First-principles data

formula  case  theory  remark  shortest Rh–Rh bond length [Å]  length of the longest rhodium–rhodium bond [Å]  minimum Rh–C bond distance to the adsorbed species [Å]  longest surface–adsorbate Rh–C bond [Å]
bare Rh(111)  surface Rh atom (bonded to 9 Rh, and to 2 C of the adsorbate; 0.2 Å above the adsorbate-free surface's top heavy atom) beside intact adsorbed RuCp2, coverage 1.01 per nm²  r2SCAN+rVV10  partly dissociated, with a bond stretched by over 18%; at best metastable, as a reacted form is lower  2.67  2.81  2.15  2.23